Computed values

SrLaScHfO₆ (Pc, No. 7); r2SCAN; atomic volume: 13.5 Å³/atom
Tl₂HfO₃ (P2₁/m, No. 11); r2SCAN; ρ: 7.84 g/cm^3; signed distance to the hull of all other phases (positive above): 55 meV atom⁻¹; energy of cohesion: 5.35 eV per atom
HfZr₃Pd₂ (Fd3̄m, No. 227); r2SCAN; magnetic moment per atom: 0.00 μB per atom
TlMg₄Te₃₀O₆₅ (P1, No. 1); r2SCAN; ΔEf: -1.22 eV per atom
MnV₂S₃ (P6₃/mcm, No. 193); r2SCAN; magnetic moment per atom: 0.00 μB per atom
Ca8Au3Si12 (Amm2); r2SCAN; atomic volume: 21.8 Å³/atom
Al₃₅Si₂P₃₅(101̄0) slab (P3m1, No. 156); r2SCAN; γ_surf: 0.89 J/m²
RbSc₄S₆ (P2₁/m, No. 11); r2SCAN; ΔEf: -2.13 eV per atom